Simulation summary

* polar o-ZrO2 with 6.25% of the cations replaced by Al and 1.56% of the O sites left vacant as compensation, (111)-oriented film, ε = -1% (biaxial), one Zr30Al2O63 special quasirandom structure, monodomain, x1 along the long cell axis, x3 along P referenced to fluorite: PBEsol (remark: not checked against measurements) C44 64 GPa, C55 20 GPa, C66 78 GPa
* polar o-HfO2 with 12.5% of the cations replaced by B and 3.12% of the O sites left vacant as compensation, fully relaxed, one Hf28B4O62 special quasirandom structure (SQS), single-domain, x_1 along the long axis and x_3 along P, with P referenced to fluorite: r²SCAN+rVV10 (remark: not checked against measurements) C44 69 GPa, C55 67 GPa, C66 75 GPa
* polar orthorhombic (Pca21) ZrO2, (111)-oriented film, ε = +1% (biaxial), monodomain, x1 along the long cell axis, x3 along P referenced to fluorite: r²SCAN+rVV10 (remark: not checked against measurements) C44 85 GPa, C55 82 GPa, C66 119 GPa
* polar orthorhombic (Pca21) Hf0.5Zr0.5O2 with Zn on 9.38% of the cation sites and compensating vacancies on 4.69% of the O sites, stress-free, one quasi-random Zr15Hf14Zn3O61 cell, single domain, axis 1 the long one and 3 along the polarization as counted from fluorite: r²SCAN+rVV10 (remark: not checked against measurements; linear only in small strains) C44 67 GPa, C55 68 GPa, C66 77 GPa
* polar orthorhombic Hf0.5Zr0.5O2 (space group Pca2_1) with 12.5% of the cations replaced by Sc and 12.5% by Nb, fully relaxed, one Hf12Zr12Sc4Nb4O64 special quasirandom structure (SQS), single-domain, x_1 along the long axis and x_3 along P, with P referenced to fluorite: r²SCAN+rVV10 (remark: not checked against measurements) C44 89 GPa, C55 88 GPa, C66 128 GPa
* polar o-Hf0.5Zr0.5O2 with 6.25% of the cations replaced by Zn and 3.12% of the O sites left vacant as compensation, fully relaxed, one Hf15Zr15Zn2O62 special quasirandom structure (SQS), single-domain, x_1 along the long axis and x_3 along P, with P referenced to fluorite: LDA (remark: not checked against measurements) C44 70 GPa, C55 77 GPa, C66 103 GPa
* polar orthorhombic (Pca21) Hf0.5Zr0.5O2 with Ga on 12.5% of the cation sites and compensating vacancies on 3.12% of the O sites, (001) film at -2% biaxial strain, one quasi-random Hf14Zr14Ga4O62 cell, single domain, axis 1 the long one and 3 along the polarization as counted from fluorite: r²SCAN+rVV10 (remark: not checked against measurements) C44 76 GPa, C55 67 GPa, C66 96 GPa
* polar orthorhombic (Pca21) ZrO2 with In on 6.25% of the cation sites and compensating vacancies on 1.56% of the O sites, (111) film at -2% biaxial strain, one quasi-random Zr30In2O63 cell, single domain, axis 1 the long one and 3 along the polarization as counted from fluorite: r²SCAN+rVV10 (remark: not checked against measurements) C44 83 GPa, C55 86 GPa, C66 117 GPa
* Hf0.5Zr0.5O2 (polar orthorhombic, Pca2_1) co-doped with Y on 6.25% and Sc on 6.25% of cation sites, with charge-compensating vacancies on 3.12% of the O sublattice, fully relaxed, one Hf14Zr14Y2Sc2O62 special quasirandom structure (SQS), single-domain, x_1 along the long axis and x_3 along P, with P referenced to fluorite: PBEsol (remark: not checked against measurements; the polar phase is strongly distorted) C44 55 GPa, C55 41 GPa, C66 75 GPa
* polar orthorhombic (Pca21) Hf0.5Zr0.5O2 with Ti on 6.25% of the cation sites, (111) film at -2% biaxial strain, one quasi-random Hf15Zr15Ti2O64 cell, single domain, axis 1 the long one and 3 along the polarization as counted from fluorite: LDA (remark: not checked against measurements) C44 92 GPa, C55 104 GPa, C66 145 GPa
* Pca2₁ HfO2 with 18.8% Ce on the cation sites, fully relaxed, one Hf26Ce6O64 special quasirandom structure (SQS), single-domain, x_1 along the long axis and x_3 along P, with P referenced to fluorite: r²SCAN+rVV10 (remark: not checked against measurements) C44 86 GPa, C55 80 GPa, C66 114 GPa
* polar orthorhombic ZrO2 (space group Pca2_1) with 3.12% of the cations replaced by Ca and 6.25% by Nb, fully relaxed, one Zr29Nb2CaO64 special quasirandom structure (SQS), single-domain, x_1 along the long axis and x_3 along P, with P referenced to fluorite: r²SCAN (remark: not checked against measurements) C44 83 GPa, C55 80 GPa, C66 117 GPa
* polar orthorhombic (Pca21) ZrO2 with Y on 6.25% of the cation sites and Ta on 6.25% of the cation sites, (001) film at 0% biaxial strain, one quasi-random Zr28Y2Ta2O64 cell, single domain, axis 1 the long one and 3 along the polarization as counted from fluorite: r²SCAN (remark: not checked against measurements) C44 84 GPa, C55 80 GPa, C66 118 GPa
* ZrO2 (polar orthorhombic, Pca2_1) co-doped with Y on 6.25% and Ti on 3.12% of cation sites, with charge-compensating vacancies on 1.56% of the O sublattice, fully relaxed, one Zr29Y2TiO63 special quasirandom structure (SQS), single-domain, x_1 along the long axis and x_3 along P, with P referenced to fluorite: PBEsol (remark: not checked against measurements) C44 73 GPa, C55 71 GPa, C66 106 GPa
* polar o-Hf0.5Zr0.5O2 with 12.5% of the cations replaced by Y and 3.12% of the O sites left vacant as compensation, fully relaxed, one Hf14Zr14Y4O62 special quasirandom structure (SQS), single-domain, x_1 along the long axis and x_3 along P, with P referenced to fluorite: PBEsol (remark: not checked against measurements) C44 68 GPa, C55 57 GPa, C66 93 GPa
* ZrO2 (polar orthorhombic, Pca2_1) co-doped with Al on 6.25% and Ga on 6.25% of cation sites, with charge-compensating vacancies on 3.12% of the O sublattice, fully relaxed, one Zr28Al2Ga2O62 special quasirandom structure (SQS), single-domain, x_1 along the long axis and x_3 along P, with P referenced to fluorite: r²SCAN (remark: not checked against measurements; the polar phase is strongly distorted) C44 64 GPa, C55 44 GPa, C66 63 GPa
* polar o-HfO2 with 12.5% of the cations replaced by Sc and 3.12% of the O sites left vacant as compensation, (111)-oriented film, ε = +2% (biaxial), one Hf28Sc4O62 special quasirandom structure, monodomain, x1 along the long cell axis, x3 along P referenced to fluorite: r²SCAN (remark: not checked against measurements) C44 69 GPa, C55 61 GPa, C66 101 GPa
* Hf0.5Zr0.5O2 (polar orthorhombic, Pca2_1) co-doped with Al on 6.25% and Si on 3.12% of cation sites, with charge-compensating vacancies on 1.56% of the O sublattice, fully relaxed, one Zr15Hf14Al2SiO63 special quasirandom structure (SQS), single-domain, x_1 along the long axis and x_3 along P, with P referenced to fluorite: PBEsol (remark: not checked against measurements) C44 69 GPa, C55 23 GPa, C66 81 GPa
* polar o-Hf0.5Zr0.5O2 with 18.8% of the cations replaced by In and 4.69% of the O sites left vacant as compensation, fully relaxed, one Hf13Zr13In6O61 special quasirandom structure (SQS), single-domain, x_1 along the long axis and x_3 along P, with P referenced to fluorite: PBEsol (remark: not checked against measurements; the polar phase is strongly distorted; a more distorted form of the stress-free polar phase is lower) C44 61 GPa, C55 56 GPa, C66 77 GPa
* polar orthorhombic (Pca21) ZrO2 with Mg on 3.12% of the cation sites and compensating vacancies on 1.56% of the O sites, (001) film at -1% biaxial strain, one quasi-random Zr31MgO63 cell, single domain, axis 1 the long one and 3 along the polarization as counted from fluorite: r²SCAN (remark: not checked against measurements) C44 82 GPa, C55 81 GPa, C66 120 GPa
* polar orthorhombic (Pca21) Hf0.5Zr0.5O2, (101) film at -2% biaxial strain, one quasi-random Hf16Zr16O64 cell, single domain, axis 1 the long one and 3 along the polarization as counted from fluorite: r²SCAN (remark: not checked against measurements) C44 98 GPa, C55 97 GPa, C66 142 GPa
* polar o-ZrO2 with 12.5% of the cations replaced by B and 3.12% of the O sites left vacant as compensation, fully relaxed, one Zr28B4O62 special quasirandom structure (SQS), single-domain, x_1 along the long axis and x_3 along P, with P referenced to fluorite: LDA (remark: not checked against measurements; the polar phase is strongly distorted) C44 58 GPa, C55 61 GPa, C66 67 GPa
* polar orthorhombic HfO2 (space group Pca2_1) with 3.12% of the cations replaced by Sc and 3.12% by Ta, fully relaxed, one Hf30ScTaO64 special quasirandom structure (SQS), single-domain, x_1 along the long axis and x_3 along P, with P referenced to fluorite: PBEsol (remark: not checked against measurements) C44 90 GPa, C55 92 GPa, C66 133 GPa
* polar orthorhombic (Pca21) HfO2 with Y on 6.25% of the cation sites and compensating vacancies on 1.56% of the O sites, (111) film at -2% biaxial strain, one quasi-random Hf30Y2O63 cell, single domain, axis 1 the long one and 3 along the polarization as counted from fluorite: LDA (remark: not checked against measurements) C44 91 GPa, C55 95 GPa, C66 135 GPa